Computed values

* KNaHg2Br6 in R-3, #148, neutral Hg monovacancy, cell size N_atoms = 40: LDA net spin moment of the cell 1.95 μB, largest spin moment on one atom 0.100 μB
* CdIn2O4 in I41/amd, #141, Cr atom occupying a Cd lattice site, 1 of 4 replaced: r²SCAN+rVV10 (remark: doubtful: the moment doesn't fit the electron count, so bands are partly filled on this k-mesh) net spin moment of the cell 3.778 μB, largest spin moment on one atom 3.138 μB
* chalcopyrite AgAlSe2, Ge atom occupying an Al lattice site, 1 of 10 replaced: r²SCAN+D3(BJ) net spin moment of the cell 1 μB, largest spin moment on one atom 0.157 μB
* K4Na2AsBi in P-6m2, #187, Te atom occupying an As lattice site, 1 of 4 replaced: HSE06 net spin moment of the cell 1 μB, largest spin moment on one atom 0.009 μB
* Ta2O5 in Cmmm, #65, C atom occupying an O lattice site (site 1 of 3), 1 of 20 replaced: r2SCAN net spin moment of the cell 2 μB
* 2H-BaNiO3, Ir atom occupying a Ni lattice site, 1 of 6 replaced: optB88-vdW net spin moment of the cell 1 μB, largest spin moment on one atom 0.606 μB
* SrCr4Se8 in R-3m, #166, Nb atom occupying a Cr lattice site (site 1 of 2), 1 of 8 replaced: HSE06 net spin moment of the cell 19.69 μB, largest spin moment on one atom 3.033 μB
* Ga3B2As5 in Imm2, neutral As vacancy (next to 2 B and 2 Ga), 50-atom cell: LDA (remark: doubtful: the moment doesn't fit the electron count, so bands are partly filled on this k-mesh) net spin moment of the cell 0.833 μB, largest spin moment on one atom 0.059 μB
* delafossite CuInO2 in R-3m, #166, Mn atom occupying an In lattice site, 1 of 7 replaced: PBEsol+SOC net spin moment of the cell 3.963 μB, largest spin moment on one atom 3.743 μB, largest orbital moment on one atom, in size 0.016 μB
* 4M-YSeF, P atom occupying a Se lattice site (site 1 of 4), dopant: P, 12.5%: PBEsol (remark: doubtful: the moment doesn't fit the electron count, so bands are partly filled on this k-mesh) net spin moment of the cell 0.600 μB, largest spin moment on one atom 0.282 μB
* Rb2MgCl2I2 in I4/mmm, S substituting for I, 1 in 10: optB88-vdW net spin moment of the cell 1 μB, largest spin moment on one atom 0.806 μB
* tetragonal SrWO4, Cu atom occupying a W lattice site, 1 of 8 replaced: HLE16 net spin moment of the cell 4.998 μB, largest spin moment on one atom 0.956 μB
* chalcopyrite CuBS2, Sn atom occupying a B lattice site, 1 of 8 replaced: mBJ (remark: doubtful) net spin moment of the cell 0.111 μB, largest spin moment on one atom 0.023 μB
* ZnGaAlSe3Te in P1, #1, Sb atom occupying a Te lattice site, 1 of 5 replaced: r²SCAN+D3(BJ)-ATM net spin moment of the cell 1 μB, largest spin moment on one atom 0.341 μB
* Hf3N4 in C2/m, #12, Lu atom occupying a Hf lattice site (site 2 of 2), 1 of 12 replaced: TPSSh (remark: doubtful) net spin moment of the cell 0.500 μB, largest spin moment on one atom 0.038 μB
* NiRe2O8 in P-3m1, #164, neutral O monovacancy (1-fold site), cell size N_atoms = 33: LDA+U net spin moment of the cell 6 μB, largest spin moment on one atom 1.705 μB
* PbBrI in Pnma, In substituting for Pb, 1 in 8: r2SCAN net spin moment of the cell 1 μB, largest spin moment on one atom 0.322 μB
* CsSnSb in P3m1, Se substituting for Sb, 1 in 9: r2SCAN (remark: doubtful) net spin moment of the cell 0.489 μB, largest spin moment on one atom 0.035 μB
* wurtzite MgTe in P63mc, Hf substituting for Mg, 1 in 18: LDA (remark: doubtful: the moment doesn't fit the electron count, so bands are partly filled on this k-mesh) net spin moment of the cell 1.746 μB, largest spin moment on one atom 0.915 μB
* MgC2 in P42/mnm, #136, Mo atom occupying a Mg lattice site, 1 of 16 replaced: PBEsol net spin moment of the cell 2 μB, largest spin moment on one atom 1.055 μB
* Ga2Al4N3P3 in Cm, neutral Al vacancy (site 4 of 4), 48-atom cell: DD-RSH-CAM (remark: doubtful) net spin moment of the cell 0.000 μB, largest spin moment on one atom 0.000 μB
* Na3WO4Cl in P4/nmm, #129, P atom occupying an O lattice site, 1 of 16 replaced: r2SCAN net spin moment of the cell 1 μB, largest spin moment on one atom 0.429 μB
* CsScCdCl6 in P312, #149, neutral Cd-on-Cl antisite defect, cell size N_atoms = 27: PBEsol net spin moment of the cell 1 μB, largest spin moment on one atom 0.171 μB
* Na2LiRhH6 in Fm-3m, neutral Na vacancy, 40-atom cell: vdW-DF2 net spin moment of the cell 1 μB, largest spin moment on one atom 0.170 μB